{"formula": "GaAs(110) (initially clean) + 6.7 HBr(ads) per nm²", "case": "1.35 nm² cell", "xc": "r2SCAN+rVV10", "remark": "a rebuilt layer, which a real surface needn't reach", "mean Bader charge on the unmodified surface, lifted As bonded to 2 added H [e]": -0.63, "mean Bader charge on the modified surface, lifted As bonded to 2 added H [e]": 0.23, "mean bond length before surface treatment for the retained back bonds to gallium of a lifted surface arsenic atom binding 2 added H [Å]": 2.417, "avg. As–Ga backbond length, post-modification (intact bonds only, raised surface As with 2 added H attached) [Å]": 2.447}
{"formula": "tetragonal SrTiO3(001) (SrO termination), clean at the outset, after O→Br exchange of 2.5 O per nm² with 2 Br per O removed", "case": "1.21 nm² cell", "xc": "r2SCAN+rVV10", "remark": "a rebuilt layer, which a real surface needn't reach", "mean Bader charge on the unmodified surface, lifted Sr bonded to 4 added Br [e]": 1.61, "mean Bader charge on the modified surface, lifted Sr bonded to 4 added Br [e]": 1.60, "mean bond length before surface treatment for the retained back bonds to oxygen of a lifted surface strontium atom binding 4 added Br [Å]": 2.756, "avg. Sr–O backbond length, post-modification (intact bonds only, raised surface Sr with 4 added Br attached) [Å]": 2.475}
{"formula": "(1-102)-oriented α-Al2O3 with 12.3 HF/nm² adsorbed on a previously adsorbate-free surface", "case": "1.22 nm² cell", "xc": "r2SCAN+rVV10", "remark": "a rebuilt layer, which a real surface needn't reach", "mean net atomic charge (Bader) before modification, surface Al that gains 1 added F neighbors [e]": 2.59, "mean Bader charge of surface Al bonded to 1 added F, after modification [e]": 2.60, "initial mean bond distance to back-bonded O neighbors, intact bonds, for surface Al that takes up 1 added F [Å]": 1.902, "avg. Al-O back bond length, modified surface, intact bonds, surface Al with 1 added F [Å]": 1.883}
{"formula": "initially bare cubic TaN(100), after adsorbing 10.4 H per nm²", "case": "0.77 nm² cell", "xc": "r2SCAN+rVV10", "remark": "a rebuilt layer, which a real surface needn't reach; the slab may be too thin; the starting surface has a lower form", "mean Bader charge on the unmodified surface, lifted Ta bonded to 4 added H [e]": 1.66, "mean Bader charge on the modified surface, lifted Ta bonded to 4 added H [e]": 1.22, "mean bond length before surface treatment for the retained back bonds to nitrogen of a lifted surface tantalum atom binding 4 added H [Å]": 2.325, "avg. Ta–N backbond length, post-modification (intact bonds only, raised surface Ta with 4 added H attached) [Å]": 2.137}